Calculated properties

With LAK with a full core hole on r²SCAN geometries, we obtain for an O atom (neighbours In at 2.08 Å (which has 5 O), In at 2.13 Å (5 O), In at 2.13 Å (6 O)) in amorphous In-Ga-Zn-O (In:Ga:Zn = 2:2:1) (quenched structure 1, no defects, broadening of 1 eV, energy axis shifted so the ZnO peak matches experiment) (remark: not checked against measurements; a learned potential made the glass) an O K-edge absorption cross section at the 1st of 3 peaks of 0.97 Mb, an O K-edge XANES peak height (absolute cross section, 2nd of 3 peaks) of 0.69 Mb and a σ_abs at the 3rd of 3 O K-edge peaks of 0.44 Mb.
With LAK with a full core hole on r²SCAN geometries, we obtain for the mean spectrum of 8 random O atoms in amorphous In-Ga-Zn-O (In:Ga:Zn = 10:1:1) (quenched structure 4, no defects, broadening of 1 eV, energy axis shifted so the ZnO peak matches experiment) (remark: not checked against measurements; a learned potential made the glass) an O K-edge absorption cross section at the 1st of 2 peaks of 0.88 Mb and an O K-edge XANES peak height (absolute cross section, 2nd of 2 peaks) of 0.64 Mb.
With r²SCAN with half a core hole, we obtain for an O atom (neighbours In at 2.05 Å (which has 4 O), Zn at 2.12 Å (4 O), Zn at 2.14 Å (5 O), Zn at 2.19 Å (5 O); 2.74 Å from the defect) at an O vacancy (charge 0; the missing O was bonded to 1 In and 3 Zn; nearest metals In at 1.7 Å, Zn at 1.8 Å, Zn at 1.9 Å, Zn at 2.3 Å and Zn at 3.4 Å) in a-In-Zn-O (cation ratio In:Zn = 1:3) (1 eV broadening applied, energy calibrant: measured ZnO peak) (remark: not checked against measurements; a learned potential made the glass) an O K-edge absorption cross section at the 1st of 2 peaks of 0.99 Mb and an O K-edge XANES peak height (absolute cross section, 2nd of 2 peaks) of 0.93 Mb.
With LAK with a full core hole on r²SCAN geometries, we obtain for an O atom (neighbours In at 2.08 Å (which has 5 O), In at 2.13 Å (5 O), In at 2.38 Å (6 O), In at 2.64 Å (6 O); 3.89 Å from the defect) at an O vacancy (charge 0; the missing O was bonded to 4 In; nearest metals In at 1.8 Å, In at 2.2 Å, In at 2.9 Å, In at 3.0 Å and In at 3.1 Å) in amorphous In2O3 (1 eV broadening, energy scale calibrated to ZnO's measured peak) (remark: not checked against measurements; a learned potential made the glass; it may ionize in a larger cell; includes a lasting rearrangement of the glass) an O K-edge absorption cross section at the 1st of 4 peaks of 0.89 Mb, an O K-edge XANES peak height (absolute cross section, 2nd of 4 peaks) of 0.66 Mb, a σ_abs at the 3rd of 4 O K-edge peaks of 0.56 Mb and an O K-edge absorption cross section at the 4th of 4 peaks of 0.40 Mb.
With r²SCAN with a full core hole, we obtain for an O atom (neighbours Zn at 1.91 Å (which has 4 O), Zn at 2.02 Å (5 O), Zn at 2.06 Å (4 O), In at 2.23 Å (6 O)) in a-In-Zn-O (cation ratio In:Zn = 1:1) (quenched structure 4, no defects, broadening of 1 eV, energy axis shifted so the ZnO peak matches experiment) (remark: not checked against measurements; a learned potential made the glass) an O K-edge absorption cross section at the 1st of 2 peaks of 1.09 Mb and an O K-edge XANES peak height (absolute cross section, 2nd of 2 peaks) of 0.50 Mb.
Calculations on an O atom (neighbours Ga at 1.82 Å (which has 4 O), Ga at 1.86 Å (4 O), In at 2.23 Å (6 O)) in a-InGaZnO4 obtained at a quenching rate of 3 K ps⁻¹ (quenched structure 4, no defects, broadening of 1 eV, energy axis shifted so the ZnO peak matches experiment) with r²SCAN with a full core hole (remark: not checked against measurements; a learned potential made the glass) yield an O K-edge absorption cross section at the 1st of 4 peaks of 0.86 Mb, an O K-edge XANES peak height (absolute cross section, 2nd of 4 peaks) of 0.90 Mb, a σ_abs at the 3rd of 4 O K-edge peaks of 0.90 Mb and an O K-edge absorption cross section at the 4th of 4 peaks of 0.36 Mb.
With r²SCAN with a full core hole, we obtain for an O atom (neighbours Ga at 1.88 Å (which has 4 O), In at 2.13 Å (5 O), In at 2.20 Å (5 O), In at 2.59 Å (4 O); 2.74 Å from the defect) at an O vacancy (charge 0; the missing O was bonded to 2 In and 1 Zn; nearest metals In at 2.0 Å, Zn at 2.1 Å, In at 2.6 Å, In at 2.7 Å and Ga at 3.4 Å) in amorphous In-Ga-Zn-O (In:Ga:Zn = 3:1:1) (1 eV broadening applied, energy calibrant: measured ZnO peak) (remark: not checked against measurements; a learned potential made the glass; it may ionize in a larger cell) an O K-edge absorption cross section at the 1st of 2 peaks of 1.08 Mb and an O K-edge XANES peak height (absolute cross section, 2nd of 2 peaks) of 0.67 Mb.
With r²SCAN with half a core hole, we obtain for an O atom (neighbours In at 2.08 Å (which has 6 O), In at 2.10 Å (5 O), In at 2.10 Å (5 O)) in amorphous In-Ga-Zn-O (In:Ga:Zn = 3:1:2) (quenched structure 4, no defects, broadening of 1 eV, energy axis shifted so the ZnO peak matches experiment) (remark: not checked against measurements; a learned potential made the glass) an O K-edge absorption cross section at the 1st of 3 peaks of 0.79 Mb, an O K-edge XANES peak height (absolute cross section, 2nd of 3 peaks) of 0.61 Mb and a σ_abs at the 3rd of 3 O K-edge peaks of 1.06 Mb.
Calculations on an O atom (neighbours Zn at 1.91 Å (which has 4 O), In at 2.12 Å (6 O), In at 2.22 Å (6 O), In at 2.51 Å (6 O)) in amorphous In-Ga-Zn-O (In:Ga:Zn = 5:1:6) (sample from quench run 3, no defects, structurally rearranged to lower energy, line broadening of 1 eV, absolute energy scale set by the measured peak of ZnO) with r²SCAN with half a core hole (remark: not checked against measurements; a learned potential made the glass) yield an O K-edge absorption cross section at the 1st of 4 peaks of 0.95 Mb, an O K-edge XANES peak height (absolute cross section, 2nd of 4 peaks) of 0.95 Mb, a σ_abs at the 3rd of 4 O K-edge peaks of 0.99 Mb and an O K-edge absorption cross section at the 4th of 4 peaks of 0.41 Mb.
With r²SCAN with half a core hole, we obtain for an O atom (neighbours Ga at 1.82 Å (which has 4 O), Zn at 1.95 Å (4 O), In at 2.16 Å (5 O)) in amorphous In-Ga-Zn oxide (In:Ga:Zn = 1:1:4) (defect-free, quenched sample 3, 1 eV broadening, energy scale calibrated to ZnO's measured peak) (remark: not checked against measurements; a learned potential made the glass) an O K-edge absorption cross section at the 1st of 3 peaks of 1.38 Mb, an O K-edge XANES peak height (absolute cross section, 2nd of 3 peaks) of 0.59 Mb and a σ_abs at the 3rd of 3 O K-edge peaks of 0.45 Mb.
With r²SCAN with half a core hole, we obtain for an O atom (neighbours Zn at 1.89 Å (which has 4 O), Ga at 1.90 Å (5 O), In at 2.26 Å (6 O), In at 2.29 Å (6 O)) in amorphous In-Ga-Zn-O (In:Ga:Zn = 1:2:1) (sample from quench run 2, no defects, structurally rearranged to lower energy, line broadening of 1 eV, absolute energy scale set by the measured peak of ZnO) (remark: not checked against measurements; a learned potential made the glass) an O K-edge absorption cross section at the 1st of 5 peaks of 0.99 Mb, an O K-edge XANES peak height (absolute cross section, 2nd of 5 peaks) of 0.85 Mb, a σ_abs at the 3rd of 5 O K-edge peaks of 0.76 Mb, an O K-edge absorption cross section at the 4th of 5 peaks of 0.76 Mb and an O K-edge absorption cross section at the 5th of 5 peaks of 0.59 Mb.
With r²SCAN with a full core hole, we obtain for an O atom (neighbours Ga at 1.81 Å (which has 5 O), Ga at 1.84 Å (4 O), Ga at 1.88 Å (5 O)) in Ga2O3 in the amorphous phase (quenched structure 1, no defects, broadening of 1 eV, energy axis shifted so the ZnO peak matches experiment) (remark: not checked against measurements; a learned potential made the glass) an O K-edge absorption cross section at the 1st of 2 peaks of 0.93 Mb and an O K-edge XANES peak height (absolute cross section, 2nd of 2 peaks) of 1.50 Mb.
Calculations on an O atom (neighbours Ga at 1.83 Å (which has 4 O), Ga at 1.86 Å (5 O), Zn at 2.11 Å (5 O); 3.39 Å from the defect) at an O vacancy (charge 0; the missing O was bonded to 2 In and 2 Zn; nearest metals In at 2.0 Å, In at 2.2 Å, Zn at 2.6 Å, Zn at 3.1 Å and In at 3.7 Å) in amorphous In-Ga-Zn-O (In:Ga:Zn = 2:1:2) (1 eV broadening applied, energy calibrant: measured ZnO peak) with LAK with a full core hole on r²SCAN geometries (remark: not checked against measurements; a learned potential made the glass; it may ionize in a larger cell) yield an O K-edge absorption cross section at the 1st of 2 peaks of 1.07 Mb and an O K-edge XANES peak height (absolute cross section, 2nd of 2 peaks) of 0.93 Mb.
Calculations on an O atom (neighbours Ga at 1.92 Å (which has 5 O), In at 2.08 Å (5 O), In at 2.11 Å (5 O)) in a-In-Ga-O (cation ratio In:Ga = 3:1) (quenched structure 1, no defects, broadening of 1 eV, energy axis shifted so the ZnO peak matches experiment) with r²SCAN with half a core hole (remark: not checked against measurements; a learned potential made the glass) yield an O K-edge absorption cross section at the 1st of 4 peaks of 0.85 Mb, an O K-edge XANES peak height (absolute cross section, 2nd of 4 peaks) of 0.77 Mb, a σ_abs at the 3rd of 4 O K-edge peaks of 1.09 Mb and an O K-edge absorption cross section at the 4th of 4 peaks of 0.81 Mb.
Calculations on an O atom (neighbours Ga at 1.90 Å (which has 4 O), Ga at 1.92 Å (5 O), In at 2.07 Å (5 O)) in amorphous In-Ga oxide (In:Ga = 1:1) (defect-free, quenched sample 1, 1 eV broadening, energy scale calibrated to ZnO's measured peak) with LAK with a full core hole on r²SCAN geometries (remark: not checked against measurements; a learned potential made the glass) yield an O K-edge absorption cross section at the 1st of 3 peaks of 1.02 Mb, an O K-edge XANES peak height (absolute cross section, 2nd of 3 peaks) of 0.82 Mb and a σ_abs at the 3rd of 3 O K-edge peaks of 0.43 Mb.
With r²SCAN with half a core hole, we obtain for an O atom (neighbours Ga at 1.87 Å (which has 4 O), In at 2.13 Å (4 O), In at 2.16 Å (5 O); 2.76 Å from the defect) at an O vacancy (charge 0; the missing O was bonded to 1 In, 1 Ga and 2 Zn; nearest metals Ga at 1.7 Å, Zn at 1.9 Å, Zn at 2.0 Å, In at 2.9 Å and Ga at 3.2 Å) in amorphous In-Ga-Zn oxide (In:Ga:Zn = 4:2:3) (1 eV broadening, energy scale calibrated to ZnO's measured peak) (remark: not checked against measurements; a learned potential made the glass) an O K-edge absorption cross section at the 1st of 3 peaks of 0.88 Mb, an O K-edge XANES peak height (absolute cross section, 2nd of 3 peaks) of 0.72 Mb and a σ_abs at the 3rd of 3 O K-edge peaks of 1.00 Mb.
Calculations on an O atom (of a hydroxyl; neighbours In at 2.09 Å (which has 6 O), In at 2.15 Å (6 O); H at 1.002 Å; 1.0 Å from the defect) at interstitial H (charge +1; as a hydroxyl; nearest metals In at 2.5 Å, In at 2.5 Å, In at 3.0 Å, In at 3.0 Å and In at 3.0 Å) in amorphous In-Ga-Zn-O (In:Ga:Zn = 5:1:3) (1 eV broadening applied, energy calibrant: measured ZnO peak) with r²SCAN with half a core hole (remark: not checked against measurements; a learned potential made the glass) yield an O K-edge absorption cross section at the 1st of 2 peaks of 0.72 Mb and an O K-edge XANES peak height (absolute cross section, 2nd of 2 peaks) of 1.60 Mb.
With r²SCAN with a full core hole, we obtain for an O atom (neighbours Ga at 1.88 Å (which has 4 O), In at 2.22 Å (6 O), Zn at 2.28 Å (5 O), In at 2.35 Å (6 O)) in amorphous In-Ga-Zn oxide (In:Ga:Zn = 4:1:1) (defect-free, quenched sample 3, 1 eV broadening, energy scale calibrated to ZnO's measured peak) (remark: not checked against measurements; a learned potential made the glass) an O K-edge absorption cross section at the 1st of 3 peaks of 1.23 Mb, an O K-edge XANES peak height (absolute cross section, 2nd of 3 peaks) of 0.90 Mb and a σ_abs at the 3rd of 3 O K-edge peaks of 0.47 Mb.